Computed values

Compound	Symmetry	System	Theory	Near-Fermi-level density of states (DOS, window half-width ≈ 0.4 eV) [states/eV per atom]
GaAl$_{3}$CoRuSc$_{3}$	P$\bar{6}$, hexagonal	-	r2SCAN+rVV10	0.528
CaSi3	I4/mmm	Mg substituting for Ca (17-fold site), 1 in 16	AM05	0.354